Compound & Space group & Method & Remark & Magnetic moment [μB/atom] \\
\hline
potassium tetrafluoroargentate(III) & Cmcm, No. 63 & DFT-HSE06 & - & 0.00 \\
SiBPO$_{6}$ & Fdd2, No. 43 & r²SCAN0 & - & 0.00 \\
BaV$_{6}$O$_{16}$ & P$\bar{1}$, No. 2 & r²SCAN+U & - & 0.00 \\
AlIrO$_{3}$ & Pc, No. 7 & DFT-r2SCAN & the magnetic order is undecided & 0.02 \\
YPdRuO$_{5}$ & Pnnm, No. 58 & DFT-r2SCAN & - & 0.00 \\
copper metasilicate & P$\bar{1}$, No. 2 & r²SCAN+U & the magnetic order is undecided & 0.00 \\
PmTaBr8 & P4/mmm & r²SCAN+rVV10 & 4f moments left out & 0.00 \\
BiAsS$_{3}$ & P$\bar{3}$m1, No. 164 & r²SCAN+rVV10 & - & 0.00 \\
CoRh$_{2}$Si$_{2}$ & P$\bar{3}$m1, No. 164 & DFT-r2SCAN & - & 0.00 \\
CaBe$_{5}$P$_{4}$ & P2$_{1}$/c, No. 14 & DFT-r2SCAN & - & 0.00 \\
Ga$_{2}$HfO$_{5}$ & Cc, No. 9 & DFT-r2SCAN & - & 0.00 \\
La$_{11}$CoNiSb$_{10}$Te & P1, No. 1 & DFT-r2SCAN & the magnetic order is undecided & 0.07 \\
Ti$_{2}$ReIr & Fm$\bar{3}$m, No. 225 & DFT-r2SCAN & - & 0.00 \\
Au2UTe6 & P21/m & r²SCAN+rVV10 & the magnetic order is undecided & 0.00 \\
InTaF$_{3}$ & P$\bar{3}$, No. 147 & DFT-r2SCAN & the magnetic order is undecided & 0.04 \\
NaLi$_{4}$Sc$_{6}$Cr$_{3}$O$_{6}$(CO$_{3}$)$_{10}$ & P$\bar{1}$, No. 2 & DFT-r2SCAN & - & 0.00 \\